Na₅WNO₄ (space group Cmc2₁), Si dopant on a N site, 1 in every 4 substituted
functional: DSH
remark: doubtful: the run may have ended in a false, metastable or unconverged electronic or spin state
calculated widest gap in the density of states around E_F: 1.866 eV
calculated gap between the highest occupied and lowest unoccupied levels: 0.000 eV
max. atomic spin moment m_s: 0.300 Bohr magnetons

Ca₂MgS₃ (space group P3̄m1), Zn dopant on a Mg site, 1 in every 4 substituted
functional: r²SCAN+D3(BJ)
remark: doubtful: it includes the strain energy of another functional's geometry
substitutional energy: 2.3 eV